Computed values

rVV10 predicts that monoclinic Ru4CoNi5 [P2/m, #10] has a net magnetization of 0.38 μ_B/atom.
AM05 gives monoclinic CrAu5 [P2/m, #10] (remark: not the ground state) a net magnetization of 0.71 μ_B/atom.